| formula | space group | theory | calculated excess of the optical onset over the energy gap [eV] | threshold energy for direct absorption of 10 per micrometer [eV] | 589 nm absorption coefficient due to k-conserving transitions [per μm] | limiting efficiency of a 0.5-micrometre-thick solar cell based on the direct absorption spectrum [%] |
|---|---|---|---|---|---|---|
| Bi2MgS4 | C2/m | r2SCAN shifted to the HSE06 gap with spin–orbit coupling | 0.12 | 2.38 | 3.5 | 22.8 |